Zn24Se6S17 in #6, (0 3 1)-oriented surface by r2SCAN (remark: may be polar) => γ_surf 0.61 J m⁻²
ScFe3Si2 in #191 by r2SCAN => average volume per atom 13.4 Å³/atom
LiCaYMg3N4 in #156 by HSE06 => theoretical minimum vertical gap between the valence and conduction bands 3.59 eV
Li3Ti3V5Co8Si8 in #25 by r2SCAN => E_f -0.55 eV per atom
Ba2MnO4 in #62, (0 0 1)-oriented surface by r2SCAN (remark: on (001), next to Ba and O) => energy barrier for dissociating gaseous H2 on the surface (r²SCAN) 0.97 eV, r2SCAN transition-state energy for H2 dissociation 0.97 eV
Ba5Ge3O in #130 by r2SCAN+rVV10 => volumetric mass density 5.14 g cm⁻³, energy above the lowest-energy combination of other phases 56 meV per atom, crystal binding energy relative to isolated atoms 4.05 eV per atom, DOS at the Fermi level 0.36 per eV per atom
Cu2Ta4O11 in #20 by HSE06 => average volume per atom 12.3 Å³/atom
Hf2Te11 in C2/m by r2SCAN+D4 => net magnetic moment μ 0.00 μB/atom
MgBe4Se2S3 in #156 by r2SCAN+rVV10 => average volume per atom 16.4 Å³/atom
Sr12IrTa7O32 in #1 by HSE06 => theoretical band gap with SOC 2.11 eV, energy above the lowest-energy combination of other phases 64 meV per atom
Bi2Mg6O9 in P-3 by r2SCAN => volumetric mass density 5.06 g cm⁻³, energy above the lowest-energy combination of other phases 108 meV per atom, crystal binding energy relative to isolated atoms 4.74 eV per atom
Mg2HfTiN4 in #8 by r2SCAN => E_f -1.59 eV per atom